DFT results

loss of one H atom from adsorbed CH2CH to the Si/Ti-terminated Ti5Si3(0001) surface, leaving CH2C* and H* by r²SCAN+rVV10//rev-vdW-DF2 (remark: the same calculation in rev-vdW-DF2 missed its lab check; run without spin, with rev-vdW-DF2's change with spin added; the program warned about an electronic state) => transition-state energy relative to the adsorbed reactant 0.83 eV
Zn_Ga defect near the Al2O3/In0.5Ga0.5As(001) interface with cation termination, In0.5Ga0.5As side, 3.4 Å from interface 1, i.e. the upper (001) face of In0.5Ga0.5As with cation termination meeting Al2O3 by HISS (remark: one site in one model; one charge is only metastable; the same calculation in HSE06 missed its lab check) => Et − Ev (+1/-1), In0.5Ga0.5As -0.07 eV
SnSe2-supported SnSSe layer (S-Sn-Se upward) in AbC BaC registry, stacking written from the bottom layer up, anion sites capitalized, lattice mismatch fully accommodated by strain by rev-vdW-DF2 (remark: not checked against measurements) => valence band edge Ev relative to the vacuum above the top surface -5.913 eV, E_CBM w.r.t. the vacuum above the top surface -5.430 eV
hydroxylated anatase TiO2(001), with 4.7 terminal OH per nm², I atom (in I3Ti; bonded to Ti; accepting an H bond from O; one of 3 alike) of the adsorbed product of the step O-H* + TiI4 → O-TiI3* + HI, coverage 0.78 per nm² by PBEsol ΔSCF on r²SCAN+rVV10 geometries (remark: not checked against measurements; the real surface's full reconstruction is left out; the product may have lower forms) => core-level I 3d5/2 binding-energy shift (relative to I bonded to Ti in gaseous titanium tetraiodide) -1.76 eV
hydroxylated m-HfO2(-111) (2.3 terminal + 2.3 bridging OH nm⁻²), recoil ejection of H from the surface, individual trajectory of hydrogen recoiling perpendicularly outward from the very top of the slab, initial kinetic energy 5.892 eV, 1 H–O bond to the surface, 0 K, 1.31 nm² cell by r²SCAN molecular dynamics => outward z-displacement of H at time 1.69 fs 0.53 Å, outward z-displacement of H at time 3.93 fs 1.03 Å, outward z-displacement of H at time 8.69 fs 1.52 Å, outward z-displacement of H at time 16.61 fs 2.02 Å, outward z-displacement of H at time 24.5 fs 2.52 Å
the reaction cyclo[CH2CH2CH2CH2CH2]* → cyclo[CH2CH2CH2CH2CH]* + H* on Si-terminated HfSi(210) (axes b < c < a) by harmonic transition-state theory on RPBE//rev-vdW-DF2 => log10 kf(200 °C) in s⁻¹ -0.9, log10 kf(300 °C) in s⁻¹ 1.3, log10 kf(400 °C) in s⁻¹ 2.9, log10(k_rev/s⁻¹) at 300 °C, per site at unit coverages 9.8, log10 of the reactive sticking coefficient at 300 °C -16.1
pristine Ta(110), ordered monolayer of the phosphonic acid C4H11O3P (R-PO(OH)2 → RPO3* + H2, R = butyl), 5.21 × 10¹⁴ molecules/cm², 2 per cell by rev-vdW-DF2 (remark: this kind of calculation missed its lab check; such changes were mostly too negative) => work function shift ΔΦ on coating -2.93 eV
amorphous In-Ga oxide (In:Ga = 3:1), In atom (bonded to 6 O; 2.73 Å from the defect) at interstitial H (charge +1; as a hydroxyl; nearest metals Ga at 2.2 Å, In at 2.6 Å, In at 2.6 Å, In at 2.7 Å and In at 2.7 Å) by DFT (r2SCAN) (remark: not checked against measurements; a learned potential made the glass; without the cell's charged background, about 0.2 eV higher per unit of positive charge; with the core hole its sign may differ) => initial-state contribution to the In 1s binding energy shift from the average over In atoms in the defect-free film -0.22 eV, initial-state ΔBE(In 1s) vs. the same atom without the defect 0.14 eV
amorphous Ga-Zn mixed oxide with a molar Ga-to-Zn ratio of 1:1, O atom (bonded to 1 Ga and 2 Zn; 3.78 Å from the defect) at interstitial H (charge +1; as a hydroxyl; nearest metals Zn at 2.2 Å, Zn at 2.5 Å, Ga at 2.7 Å, Zn at 2.7 Å and Ga at 2.8 Å) by HSE06 on r²SCAN geometries (remark: such values missed their lab check; a learned potential made the glass; includes a lasting rearrangement of the glass; the sign means little, as η is near 1) => ¹⁷O C_Q -4.96 MHz
germanium (100) surface in the 2×1 reconstruction with one hydrogen atom at each end of every dimer, etch step (*Ge)2GeF2 + HF(g) + HF(g) → (*Ge)GeF3 + *GeH + HF(g) (HF breaking the Ge-Ge back bond, with a second HF as the proton's relay; once the site has reacted with 1 HF), in-plane cell area of 1.28 nm² by rev-vdW-DF2//r²SCAN+rVV10 (remark: r2SCAN+rVV10 missed its lab check on barriers; a lower path may exist) => intrinsic activation barrier (referenced to the adsorbed reactants) 2.02 eV, transition-state energy relative to the separated reactants 1.15 eV, ΔE‡_rev (adsorbed products → TS) 1.42 eV
wurtzite AlN [P63mc], Ga on Al's site next to Si on Al's site, charge -1, Cs symmetry, local vibrational mode: the only one, mainly a stretch of N-Si by RPBE at r²SCAN's lattice => harmonic mode frequency ω (72-site supercell, Brillouin zone sampled at one point) 963 cm^-1
O-vacancy defect with NH added, near the a-HfO2/a-In2O3 heterointerface, within non-crystalline HfO2, 5.4 Å from interface no. 1 by DFT (r2SCAN) (remark: one site in one model; a nearby site is lower; a lower state of another sort isn't counted; a lower structure may be missing; the passivant doesn't stay bonded at the defect; includes a wider rearrangement of the stack; an unsure charge correction; its depth differs with its charge; not checked against measurements) => passivation energy E_pass with N2 and H2 molecules as atom reservoirs, negative for exothermic, at mid-gap EF of amorphous In2O3 0.41 eV